First-principles data

1. orthorhombic Rh$_{2}$HfGe (Cmcm): r2SCAN states at Fermi level with spin-orbit coupling 0.49 per eV per atom
2. tetragonal Pd$_{6}$AlTe (P4/mmm): r2SCAN states at Fermi level with spin-orbit coupling 0.45 per eV per atom
3. tetragonal Ni$_{12}$InSb$_{3}$ (P4/mmm): r2SCAN states at Fermi level with spin-orbit coupling 0.53 per eV per atom
4. Sc3PtSn3 (C2/m): r2SCAN states at Fermi level with spin-orbit coupling 0.54 per eV per atom
5. Ir2B (P63/mmc): r2SCAN states at Fermi level with spin-orbit coupling 0.62 per eV per atom, cohesive energy with spin-orbit coupling 6.47 eV/atom
6. La3CoSn (P-1): r2SCAN states at Fermi level with spin-orbit coupling 0.69 per eV per atom
7. cubic Bi$_{5}$Se$_{8}$ (F$\bar{4}$3m): r2SCAN+rVV10 states at Fermi level with spin-orbit coupling 0.59 per eV per atom
8. Ba6IrP (P-31m): r2SCAN+rVV10 states at Fermi level with spin-orbit coupling 0.75 per eV per atom
9. rhombohedral K$_{3}$Pu$_{3}$SbSe$_{8}$ (R$\bar{3}$m): r2SCAN+rVV10 states at Fermi level with spin-orbit coupling 0.73 per eV per atom
10. W2FeNi6 (C2/m): r2SCAN states at Fermi level with spin-orbit coupling 0.86 per eV per atom, cohesive energy with spin-orbit coupling 5.18 eV/atom
11. Mg4Pt5In (P4/mmm): r2SCAN states at Fermi level with spin-orbit coupling 0.25 per eV per atom
12. cubic Ti$_{3}$IrAl$_{2}$C (Fd$\bar{3}$m): r2SCAN states at Fermi level with spin-orbit coupling 0.69 per eV per atom, cohesive energy with spin-orbit coupling 5.93 eV/atom
13. Au12In5Ga2 (C2/m): r2SCAN states at Fermi level with spin-orbit coupling 0.26 per eV per atom
14. tetragonal LaAuSe (P4/nmm): r2SCAN+rVV10 states at Fermi level with spin-orbit coupling 0.16 per eV per atom
15. monoclinic Au$_{6}$Al$_{2}$Ge (C2/m): r2SCAN states at Fermi level with spin-orbit coupling 0.28 per eV per atom
16. orthorhombic YbFe$_{6}$Ga$_{6}$ (Immm): r2SCAN states at Fermi level with spin-orbit coupling 0.83 per eV per atom
17. orthorhombic Hf$_{3}$CrB$_{7}$ (Cmcm): r2SCAN states at Fermi level with spin-orbit coupling 0.15 per eV per atom, cohesive energy with spin-orbit coupling 6.80 eV/atom
18. rhombohedral Nb$_{3}$WTe$_{7}$Se (R3m): r2SCAN+rVV10 states at Fermi level with spin-orbit coupling 0.32 per eV per atom
19. orthorhombic Ti$_{2}$NbSb$_{2}$ (Cmc2$_{1}$): r2SCAN states at Fermi level with spin-orbit coupling 0.79 per eV per atom
20. orthorhombic Co$_{3}$Ni$_{4}$Pt$_{4}$ (Immm): r2SCAN states at Fermi level with spin-orbit coupling 0.91 per eV per atom, cohesive energy with spin-orbit coupling 4.89 eV/atom
21. monoclinic Ba$_{7}$Au$_{5}$ (C2/m): r2SCAN states at Fermi level with spin-orbit coupling 0.62 per eV per atom
22. NiAuS2 (P63/mmc): r2SCAN states at Fermi level with spin-orbit coupling 0.39 per eV per atom
23. monoclinic Sr$_{3}$Pt$_{3}$Cu (C2/m): r2SCAN states at Fermi level with spin-orbit coupling 0.28 per eV per atom
24. tetragonal Pt$_{6}$AuSn (P4/mmm): r2SCAN states at Fermi level with spin-orbit coupling 0.96 per eV per atom